BiSbSe3, sheet, +2.4% biaxial strain in its plane / GGA-PBE / energy relative to the unstrained cell 8.049 meV/atom / mean in-plane stress, positive in tension 1.853 N/m
monoclinic SrBiO₃, +3% equibiaxial strain in (001) / r²SCAN / energy relative to the unstrained cell 19.18 meV/atom / mean in-plane stress, positive in tension 6.606 GPa
Cs₂NaAlCl₆ in Fm3̄m, -3% equibiaxial strain in (001) / SevenNet-l3i5 (machine-learned potential) / energy relative to the unstrained cell 6.334 meV/atom / mean in-plane stress, positive in tension -1.264 GPa
TiRuIrAl in P4mm, -1.5% uniaxial strain along [001] / GGA-PBE / energy relative to the unstrained cell 3.403 meV/atom / uniaxial stress, positive in tension -5.002 GPa
TaWMo₄P₆ in Pmm2, -1.6% equibiaxial strain in (010) / PET-MAD-S 1.6 (machine-learned potential) / energy relative to the unstrained cell 7.465 meV/atom / mean in-plane stress, positive in tension -5.232 GPa
ordered Cd₀.₅Zn₀.₅Se in P3m1, under uniaxial strain of -2% in the [11̄00] direction / PET-OMat-S (machine-learned potential) / energy relative to the unstrained cell 1.638 meV/atom / uniaxial stress, positive in tension -0.984 GPa
Ba2HgFeS4 in P4/mmm, -1% biaxial strain in the (110) plane / GGA-PBE (remark: doubtful: it includes the strain energy of another functional's geometry) / energy relative to the unstrained cell 10.09 meV/atom
YScIn₂N₄ in Cm, +4.5% shear deformation between [001] and [010] / r²SCAN / energy relative to the unstrained cell 9.114 meV/atom / shear stress 5.025 GPa
YSc₂InN₄ in I4/mmm, uniaxial strain ∥ [110]: -4.5%, transverse dimensions constant / PET-MAD-S 1.6 (machine-learned potential) / energy relative to the unstrained cell 29.73 meV/atom / uniaxial stress, positive in tension -17.62 GPa
kesterite-type copper zinc tin selenide, +1.5% equibiaxial strain in (001) / PET-OMAD-S+D3(BJ) (machine-learned potential) / energy relative to the unstrained cell 1.829 meV/atom / mean in-plane stress, positive in tension 0.885 GPa
NbW₂ in Fmmm, +0.8% equibiaxial strain in (001) / MACE-MPA-0 (machine-learned potential) / energy relative to the unstrained cell 3.000 meV/atom / mean in-plane stress, positive in tension 3.526 GPa
In₄PAs₂Sb in R3m, -1.5% equibiaxial strain in (0001) / GGA-PBE / energy relative to the unstrained cell 4.378 meV/atom / mean in-plane stress, positive in tension -1.562 GPa
Sn3Ge5S4Se4, sheet, +3% biaxial strain in its plane / PET-MAD-S 1.6 (machine-learned potential) (remark: doubtful: it relaxed to a cell whose proportions differ from the given one's by over 8%) / energy relative to the unstrained cell 9.467 meV/atom / mean in-plane stress, positive in tension 2.096 N/m
Mg4ZnO5 in I4/m, +2% biaxial strain in the (001) plane, other dimensions held / GGA-PBEsol / energy relative to the unstrained cell 8.076 meV/atom / mean in-plane stress, positive in tension 6.884 GPa
Cu₁₅Al₄ in P4/mmm, +1.5% equibiaxial strain in (001) / PET-OMat-S (machine-learned potential) / energy relative to the unstrained cell 1.470 meV/atom / mean in-plane stress, positive in tension 1.159 GPa
LuYO3 in P3m1, -1% uniaxial strain along [11-20] / GGA-PBEsol / energy relative to the unstrained cell 0.260 meV/atom / uniaxial stress, positive in tension -0.648 GPa
PdCd₃ in Pm3̄m, under uniaxial strain of +3% in the [001] direction / PET-OMAD-S (machine-learned potential) / energy relative to the unstrained cell 2.281 meV/atom / uniaxial stress, positive in tension 1.825 GPa
Ni4SiGe3 in Pm, +1.2% shear strain between [001] and [010] / PET-OMat-S (machine-learned potential) / energy relative to the unstrained cell 0.424 meV/atom / shear stress 0.858 GPa
Bi₆Te₅Se in P3m1, -3% equibiaxial strain in (0001) / PBE+D3 (remark: doubtful: it includes the strain energy of another functional's geometry) / energy relative to the unstrained cell 21.66 meV/atom
In2GaAlSe6 in R3, +1% uniaxial strain along [0001] / r²SCAN / energy relative to the unstrained cell 0.714 meV/atom / uniaxial stress, positive in tension 0.978 GPa
HfWTi₂O₈ in Pmmm, under biaxial strain of +2.4% in the (001) plane, other dimensions fixed / GGA-PBEsol / energy relative to the unstrained cell 22.62 meV/atom / mean in-plane stress, positive in tension 13.23 GPa
Al₄PAsSb₂ in Cm, +1% equibiaxial strain in (100) / MACE-MPA-0+D3(BJ) (machine-learned potential) / energy relative to the unstrained cell 2.023 meV/atom / mean in-plane stress, positive in tension 1.296 GPa
Zr₂MoN₃ in P3̄m1, under uniaxial strain of -1.6% in the [0001] direction / PET-OMat-S (machine-learned potential) / energy relative to the unstrained cell 2.462 meV/atom / uniaxial stress, positive in tension -4.587 GPa
CdMg₄S₄Te in R3m, -1% equibiaxial strain in (0001) / PET-OMAD-S+D3(BJ) (machine-learned potential) / energy relative to the unstrained cell 1.240 meV/atom / mean in-plane stress, positive in tension -0.835 GPa
RbLiTa₂O₆ in Amm2, -3% equibiaxial strain in (001) / PET-MAD-S 1.6 (machine-learned potential) / energy relative to the unstrained cell 26.09 meV/atom / mean in-plane stress, positive in tension -11.25 GPa
In₂Ga₄As₅Sb in P3m1, under uniaxial strain of -2% in the [112̄0] direction / GFN1-xTB (tight binding) / energy relative to the unstrained cell 1.842 meV/atom / uniaxial stress, positive in tension -1.265 GPa
Ga₄AlAs₄Sb in Imm2, under uniaxial strain of -2.4% in the [001] direction / GGA-PBE / energy relative to the unstrained cell 3.014 meV/atom / uniaxial stress, positive in tension -1.566 GPa
ordered Sn₀.₅Si₀.₅O₂ in Cc, +3.6% shear deformation between [010] and [001] / MACE-MPA-0 (machine-learned potential) / energy relative to the unstrained cell 1.341 meV/atom / shear stress 0.641 GPa
Hf4Zr2C3N3 in Cm, +1.2% biaxial strain in the (010) plane / MACE-MPA-0 (machine-learned potential) / energy relative to the unstrained cell 5.898 meV/atom / mean in-plane stress, positive in tension 6.330 GPa
NaSmS₂ in P4/mmm, -1.6% equibiaxial strain in (001) / PET-OMat-S (machine-learned potential) / energy relative to the unstrained cell 4.978 meV/atom / mean in-plane stress, positive in tension -2.203 GPa
Pb₃CdSeTe₃ in Pmmm, under uniaxial strain of -1.2% in the [010] direction / GFN1-xTB (tight binding) / energy relative to the unstrained cell 2.974 meV/atom / uniaxial stress, positive in tension -2.947 GPa
tetragonal perovskite monostrontium ruthenate in I4/mcm, +0.5% equibiaxial strain in (110) / MACE-MPA-0 (machine-learned potential) / energy relative to the unstrained cell 0.497 meV/atom / mean in-plane stress, positive in tension 1.250 GPa